Simulation summary

PET-OMAD-S (machine-learned potential) run on ZnSbAs [P3m1] (remark: without LO-TO splitting) finished: maximum zone-center phonon frequency (no LO-TO splitting) = 158 cm⁻¹
TM run on BeTe (beryllium telluride) [P4_2/mnm, No. 136] finished: optical absorption threshold at 10 per micron = 3.708 eV, spectral reflectance at 589 nm = 24.31 %, n at 589 nm = 2.946, extinction coefficient κ (λ = 589 nm) = 0.000, n at 193 nm = 1.583, extinction coefficient κ (λ = 193 nm) = 2.756 [experiment: BeTe (F-43m): refractive index 2.65 (at 589 nm)]
DFT (PBEsol) run on CaPb3F8 [Pm-3m, No. 221] (remark: doubtful) finished: direction-averaged hole mass mh (harmonic mean) = 2.399 m₀
DFT (r2SCAN) run on ZnAl2Te4 (zinc aluminum telluride) [P-42m, No. 111] finished: a-axis lattice constant = 5.943 Å, c = 6.100 Å, crystallographic density Dx = 4.853 g/cm^3, average nearest-neighbor distance = 2.647 Å [experiment: ZnAl2Te4 (phase not stated): density 4.95 g/cm³]